Simulation summary

Within HSE06 ΔSCF on r2SCAN geometries, a Ga atom (neighbours O at 1.81, 1.85, 1.87 and 1.88 Å; nearest metal Zn at 2.88 Å) in amorphous In-Ga-Zn oxide (In:Ga:Zn = 2:1:3) (defect-free, quenched sample 4) (remark: not checked against measurements; a learned potential made the glass) is found to have a Ga 2p binding energy relative to the average for gallium in the defect-free film of -0.23 eV. Interstitial Ni in monoclinic ZrO2 [P21/c] (charge +2, no free-carrier scattering, 1e20 defects/cm³) was studied in HSE06 (partly with r2SCAN force constants) + T-matrix and Boltzmann transport (remark: the same calculation in r2SCAN missed its lab check on dopants that give free carriers; the defect's scattering is probably a little low; the host's anharmonic force constants fit less well than usual), where its ⟨τ_ph-def⁻¹⟩ at 1.5 THz (IFC perturbation only) equals 2.5 ns⁻¹, its ⟨τ_ph-def⁻¹⟩ at 2 THz (IFC perturbation only) equals 5.8 ns⁻¹, its ⟨τ_ph-def⁻¹⟩ at 3 THz (IFC perturbation only) equals 23 ns⁻¹, its ⟨τ_ph-def⁻¹⟩ at 4 THz (IFC perturbation only) equals 76 ns⁻¹, its ⟨τ_ph-def⁻¹⟩ at 6 THz (IFC perturbation only) equals 120 ns⁻¹ and its ⟨τ_ph-def⁻¹⟩ at 8 THz (IFC perturbation only) equals 150 ns⁻¹. Within LDA, cation-codoped polar orthorhombic Hf0.5Zr0.5O2 containing Sr (3.12% of cation sites) and Ta (6.25% of cation sites) (fully relaxed at zero stress, one Zr15Hf14Ta2SrO64 special quasirandom structure, uniform switching path that exchanges the polar and spacer layers) (remark: not checked against measurements) is found to have a polarisation switching barrier of 53.5 meV per formula unit, an energy of the polarization-reversed state with respect to the starting state, for a fixed dopant arrangement of 0.8 meV per formula unit and a spontaneous polarization P_s (half the switched charge along c) of 56.7 μC/cm². Within PBEsol, the band of the Si-O stretch of OH bonded to Si (mixed with the motion of the slab's own bonds; the higher in wavenumber of 2 such; one mode per cell) at the reacting site after the step O-HfCl3* + iPrOH → O-HfCl2(OiPr)* + HCl (earlier: HfCl4 binds at O-H and loses Cl as HCl) on SiO2(101) (α-cristobalite, 4.9 single silanols/nm²) (1.6 nm² surface cell) (remark: another conformer than in r2SCAN+rVV10; the product may have lower forms) is found to have a mean bond length ⟨r⟩ of the stretching bonds of 1.622 angstrom. Within r2SCAN ΔSCF on r2SCAN+rVV10 geometries, a C atom (in C8H21N2Si; bonded to N and 3 C; C-N 1.48 Å, C-C 1.53 Å) of reacted SiH2(NHtBu)2 (split into C8H21N2Si (on Si) and H (on Si)) on bare Si(100), with buckled dimers (p(2×2)) (coverage 0.42 per nm²) (remark: its lab check passed, but had no case like this; other products may be lower) is found to have a C 1s core ionization energy (relative to the vacuum level of the surface with no adsorbate, calibrated using one experimental peak) of 291.58 eV. Intact adsorbed SiH2(NEt2)2 on bare Ir(111) (coverage 0.63 per nm²) was studied in r2SCAN on r2SCAN+rVV10 geometries (remark: at best metastable, as a reacted form is lower), where its electron work function (EWF) with adsorbate equals 4.45 eV. the reaction Rh(EtCp)(cod)* → Rh(cod)* + (EtCp)* on Rh(211) precovered with 11.2 H per nm² (1.78 nm² cell, cod: 1,5-cyclooctadiene) was studied in rev-vdW-DF2 (remark: this method missed its lab check on clean surfaces' barriers), where its E_TS − E(gas-phase reactant) equals -2.09 eV. Within r2SCAN, Ge substituting for Al in cubic InAl3P4 [#215] (atomically ordered alloy) is found to have a germanium Bader net charge at a total defect charge of +1 of 0.79 e. thermal ALD of NiSi on Ni/Si-terminated NiSi(010) (axes b < a < c) from Ni(iPr-amd)2, then SiH2Cl2 (doses: 10 Pa for 2 s then 100 Pa for 10 s, with 5 s purges, iPr-amd: N,N'-diisopropylacetamidinate) was studied in a mean-field microkinetic model on rev-vdW-DF2 (worse than guessing on published processes) (remark: this model missed its lab check; growth from the precursor alone may be false; the precursor already loosens a ligand as it lands; the model has no sink for the precursor's carbon, so any that stays limits growth; some by-products' volatility is assumed; saturation is unsure, as dense layers rebuild the surface; no growth of NiSi, with solid Si3N4 favoured; that may be false, as this functional puts deposition too far uphill), where its net GPC (Ni, 300 °C) equals 0.00 atoms/nm² and its net GPC (Si, 300 °C) equals 0.00 atoms/nm². Within PBEsol, the open [1-100] step on the (0001) surface of hexagonal titanium (Ti) [#194] (unreconstructed monolayer-high steps modeled by a (11-27) vicinal slab with 5.1 Å terraces, mean value for the two steps that alternate) is found to have an E_step(unrelaxed) − E_step(relaxed) per step period of 46 meV, a number of missing neighbors within 3.41 Å per step period, in excess of those of the terraces of 4, a step-edge repeat length of 5.02 angstrom and a height difference between adjacent terraces of 2.30 angstrom. the pre-reactive complex for the protonolysis reaction TaBr3F2 + HF → TaBr2F3 + HBr in the gas phase (singlet state) was studied in ωB97X-D3(BJ), where its ΔS(298 K, 1 bar) relative to separated reactants equals -120.8 J/(mol K) and its Hirshfeld charge of the first reactant fragment equals -0.13 e. Within rev-vdW-DF2, the reaction Al(CH3CH(CH2)CH3)3* → Al(CH3CH(CH2)CH3)2* + CH3CH(CH2)CH3* on Al/Ni-terminated NiAl(110) precovered with 1.8 acac per nm² (1.64 nm² cell, acac: acetylacetonate) (remark: this method missed its lab check on clean surfaces' barriers) is found to have a reaction barrier measured from the adsorbed reactant of 0.25 eV, an E_TS − E(gas-phase reactant) of -0.92 eV and an E_TS(covered) − E_TS(clean), both relative to the gas phase of 0.25 eV. Within RPBE//r2SCAN+rVV10, the reaction Zr* + NH3(g) → Zr(NH3)* at a top Zr atom (originally bonded to 6 F) on amorphous ZrF4 (1.39 nm² cell) (remark: not checked against measurements; one site of one small amorphous model) is found to have a ΔE_rxn for the ligand-uptake step of -0.81 eV. A free-standing [2-1-10] NW (diameter 1.07 nm) of hexagonal tantalum disilicide (TaSi2) [#180] (30 atoms/cell, cell formula Ta10Si20, 300 K, I ∥ wire axis, site-projected within atomic spheres) was studied in r2SCAN (remark: partly reconstructed from the ideal cut; magnetic here, unlike the bulk, perhaps spuriously; functionals differ widely on its moments), where its relative contribution of under-coordinated atoms to the ballistic conductance equals 83.0 %. Mo on Al's site in wurtzite AlN [P63mc] (charge 0, spin 1/2, about Cs symmetry, nucleus: Al with 4 N at 1.87 to 1.89 Å, 3.19 Å from the atom with the most spin, mean of 2 alike) was studied in HSE06 (remark: the ground state is unsure; the isotropic part lacks core polarization), where its principal ²⁷Al hyperfine coupling of smallest magnitude equals 2.44 MHz, its ²⁷Al principal hyperfine constant A_ii (middle in magnitude) equals 3.08 MHz and its principal ²⁷Al hyperfine coupling of largest magnitude equals 4.35 MHz. Within HSE06, a pair made of a Ga vacancy and Mn substituting for Ga in gallium(III) nitride (GaN) (charge -2, spin 3/2, about Cs symmetry, nucleus: Ga with 4 N at 1.85 to 1.98 Å, 3.17 Å from the atom with the most spin, mean of 2 alike) (remark: may be spin-contaminated; the isotropic part lacks core polarization) is found to have a ⁶⁹Ga isotropic hyperfine coupling of 21.2 MHz and a ⁶⁹Ga anisotropic hyperfine parameter b (A∥ = a + 2b) of 1.36 MHz. the breaking of the silicon-silicon bond in Si(OH)3-Si(SiH3)3 (a molecular model of silicon) by the OH⁻ ion in water (associative pathway, 3 additional explicit waters, etchant concentration 1 mol/L) was studied in ωB97M-V/SMD//B3LYP-D4 (remark: this method missed its lab check), where its gas-phase electronic energy component of the Gibbs free energy of activation at 25 °C equals 45.3 kJ/mol, its contribution of implicit solvation to the free energy of activation at 25 °C equals 12.1 kJ/mol, its ΔZPE term of the free-energy barrier ΔG‡ at 25 °C equals -3.9 kJ/mol, its thermal enthalpy part of the Gibbs energy barrier at 25 °C equals -1.0 kJ/mol and its −TΔS contribution to ΔG‡ at 25 °C equals 1.6 kJ/mol. Within HSE06-D3(BJ)//r2SCAN+rVV10, the reaction Y* + 3 F* + HBr(g) → Y vacancy + YF2Br(g) + HF(g) at a top Y atom (originally bonded to 8 F) on YF3 (010) (1.66 nm² supercell) (remark: r2SCAN+rVV10 missed its lab check on which materials etch) is found to have an overall energy of reaction per atom etched of 5.84 eV. the second intermediate along the reaction coordinate for Si–Ge cleavage by HF2⁻ in water (SiGe modeled as a SiH2(GeH3)-GeH3 cluster) (no further explicit waters, etchant at 1 mol/L, associative path; at this point: with the bond broken and a new group on the center) was studied in ωB97M-V/SMD//B3LYP-D4, where its WBI of the Si–Ge bond to the leaving group equals 0.06, its intrinsic atomic orbital partial charge on the central silicon atom equals 0.90 e, its net atomic charge of the leaving Ge from IAO population analysis equals -0.23 e and its Wiberg bond index of the newly formed Si–F bond equals 0.56. Al on Zn's site next to interstitial H in zinc-blende ZnS [F-43m] (charge 0, C3v symmetry, local vibrational mode: the 2nd highest of 5, a bend or wag of H across its bond to Al, 2-fold degenerate) was studied in r2SCAN, where its change in harmonic wavenumber upon deuteration at the defect's H site equals -255.0 cm-1 and its harmonic isotopic frequency ratio ω_H/ω_D (D substituted for the H atom of the defect) equals 1.392. MoF6_ad on the Si termination of tetragonal MoSi2(112) already bearing F adatoms at an areal density of 7.3 nm⁻² (supercell area of 1.24 nm²) was studied in RPBE//rev-vdW-DF2 (remark: the same calculation in rev-vdW-DF2 missed its lab check on clean surfaces; the surface itself rearranges; the layer rearranges into a higher form than its reference, and a lower one may exist; a ligand has nearly left the adsorbed molecule; may include a further rebuilding of the surface), where its adsorption energy difference from the bare surface (positive if weaker) equals 1.85 eV. a bilayer of GaSe-type GaInS2 (S-Ga-In-S from the bottom) on PtSe2 in AbC AbbA stacking (stacking listed bottom to top, anions in uppercase, layers strained to a common in-plane lattice constant) was studied in optB86b-vdW (remark: not checked against measurements), where its potential step (top vacuum minus bottom vacuum) equals -241.0 mV, its frequency of the shearing vibration between rigid layers equals 18.2 cm-1 and its rigid-layer compressional mode frequency equals 23.9 cm-1. CdTe (F-43m) with Cl on 3.12% of the Te sites (4.5×10²⁰ cm⁻³) (periodic array of neutral dopants, at the undoped r2SCAN+rVV10 lattice, no spin-orbit coupling) was studied in TASK on r2SCAN geometries (remark: not checked against measurements), where its no. of mobile electrons per dopant atom equals 1. Pca2₁ HfO2 with 6.25% Lu on cation sites, compensated by vacancies on 1.56% of O sites ((111) film, +2% biaxial strain, one Hf30Lu2O63 SQS) was studied in HSE06 on r2SCAN+rVV10 geometries (remark: not checked against measurements), where its calculated bandgap energy (counting any defect levels) equals 5.05 eV.